- Hf<sub>2</sub>Cu<sub>2</sub>GeSiSb<sub>2</sub> in P-4m2: PET-OMat-S (machine-learned potential) shear modulus (Hill average) 37.68 GPa, Young's modulus (Hill average) 100.8 GPa, elastic constant C11 163.8 GPa, elastic constant C12 87.02 GPa, elastic constant C13 82.57 GPa, elastic constant C33 117.6 GPa
- Ba2NiCuAs2 in P-6m2: PBEsol+SOC density of states within about 0.2 eV of the Fermi level 0.536 states/eV per atom
- MgZnC in F-43m: HSE06 onset of strong absorption (10 per μm) 2.997 eV, reflectance at 589 nm 25.23 %, refractive index at 589 nm 2.991, extinction coefficient at 589 nm 0.271, refractive index at 193 nm 2.500, extinction coefficient at 193 nm 1.809
- In<sub>4</sub>Ga<sub>3</sub>P<sub>5</sub>Sb<sub>2</sub> in R3m: PET-OMat-S (machine-learned potential) volume 22 Å³/atom
- MgSiCl6 in R-3: PET-MAD-S 1.6 (machine-learned potential) elastic constant C44 30.20 GPa, Poisson's ratio (Hill average) 0.202, longitudinal speed of sound in a polycrystal 5.241 km/s, transverse speed of sound in a polycrystal 3.202 km/s, elastic Debye temperature 381.1 K
- Ti<sub>2</sub>Au<sub>4</sub>Cd<sub>3</sub> in P-3m1: PET-MAD-S 1.6 (machine-learned potential) shear modulus (Hill average) 22.59 GPa, Young's modulus (Hill average) 63.36 GPa, elastic constant C11 171.8 GPa, elastic constant C12 93.40 GPa, elastic constant C13 76.11 GPa, elastic constant C33 144.6 GPa
- C4H7I2NS2 in Cc, +2.4% uniaxial strain along [010], other dimensions held: r2SCAN lowest optical phonon at the zone centre (negative if imaginary) 23.05 cm⁻¹, mean electronic relative permittivity 3.505, long-wavelength refractive index (mean over directions) 1.872
- MgZrPd<sub>2</sub> in Cmmm: r2SCAN density of states within about 0.2 eV of the Fermi level 0.619 states/eV per atom
- V<sub>4</sub>SnC<sub>2</sub>Se in P-6m2: PBEsol density of states within about 0.2 eV of the Fermi level 0.734 states/eV per atom
- WIr<sub>2</sub> in C2/m: r2SCAN mean distance from the W site to its 12 nearest neighbours 2.741 Å
- AcAgSeO<sub>6</sub> in P312, on the lattice of AcAgTeO6: rMS-RPBEl calculated band gap 0.0 eV
- C<sub>8</sub>H<sub>4</sub>N<sub>2</sub> in P2<sub>1</sub>/c, at 1.5 GPa: GW (G0W0@r2SCAN) calculated band gap 5.4 eV
- ReSSe in Pm, on the lattice of WSSe: r2SCAN+D3(BJ) density of states within about 0.4 eV of the Fermi level 0.417 states/eV per atom
- MnIr<sub>2</sub>Al<sub>4</sub> in R-3m: PBEsol density of states within about 0.2 eV of the Fermi level 0.327 states/eV per atom, spin polarisation near the Fermi level -19.30 %, shear modulus (Hill average) 78.40 GPa, Young's modulus (Hill average) 203.9 GPa, elastic constant C11 300.6 GPa, elastic constant C12 138.9 GPa
- Ca<sub>2</sub>RuAsO<sub>6</sub> in C2/m: PBEsol magnetic moment 0.1 μB/atom
- CaPb2Hf3O9 in Cmmm, at 1.5 GPa: PBEsol volume 14 Å³/atom